{"formula": "CuSrTe3V", "sg": "No. 11", "xc": "r2SCAN+rVV10", "distance between the nearest copper and tellurium atoms [Å]": 2.61, "distance between the nearest vanadium and tellurium atoms [Å]": 2.75, "distance between the nearest strontium and tellurium atoms [Å]": 3.28}